DFT results

- TaPt2 (Immm): DFT-PBEsol ΔEf -0.77 eV/atom
- BaAuAl₂Ge (I4mm): SevenNet-0 (machine-learned potential) ΔEf -0.58 eV/atom
- CdZn₂S₂Se (C222): DFT-r2SCAN ΔEf -0.74 eV/atom
- InSnSb (F4̄3m): MS-B86bl ΔEf 0.13 eV/atom
- Cd₃ZnS₂Te₂ (R3m): DFT-PBEsol ΔEf -0.49 eV/atom
- W₂VSi₆ (Fmmm): r2SCAN+SOC ΔEf -0.33 eV/atom
- TiPd₂In (Fm3̄m): DFT-HSE06 ΔEf -0.73 eV/atom
- Ag₃Si (P6₃/mmc): MACE-MPA-0 (machine-learned potential) ΔEf 0.17 eV/atom
- Ru₄CoAl₅ (P4/mmm): DFT-PBEsol ΔEf -0.62 eV/atom
- ScSb3Se2Te4 (R3m): BEEF-vdW ΔEf -0.47 eV/atom
- In₂AlAs₃ (Cm): DFT (LDA) (remark: doubtful: it includes the strain energy of another functional's geometry) ΔEf -0.08 eV/atom
- HgAs₂ (Fmmm): DFT-r2SCAN ΔEf 0.31 eV/atom
- AgSn₄ (Ccce): WC ΔEf 0.00 eV/atom
- CrAl₂ (P6/mmm): DFT-r2SCAN ΔEf 0.11 eV/atom
- KNbS₃ (R3̄): DFT-PBEsol ΔEf -1.08 eV/atom
- Sc₃Rb₂CuO₆ (C2/m): DFT-r2SCAN ΔEf -2.71 eV/atom
- MgZn2Te3 (P-3m1): DFT-PBEsol ΔEf -0.35 eV/atom
- Sc₃PdN (I4/mcm): SCAN+rVV10 (remark: doubtful: it includes the strain energy of another functional's geometry) ΔEf -1.35 eV/atom
- ZnIn₄As₄Se (R3m): DFT-r2SCAN ΔEf -0.45 eV/atom
- TiZnRhGa (I4̄m2): r2SCAN+SOC ΔEf -0.57 eV/atom
- Ir₂Ag₃ (R3̄m): DFT-r2SCAN ΔEf 0.29 eV/atom
- defect stannite zinc gallium selenide (I4̄2m): DFT (LDA) (remark: doubtful: it includes the strain energy of another functional's geometry) ΔEf -0.60 eV/atom
- In₂AlPSb₂ (Cm): DFT-r2SCAN ΔEf -0.30 eV/atom
- Sc₂Pd₂Zn (Immm): DFT-PBEsol ΔEf -0.74 eV/atom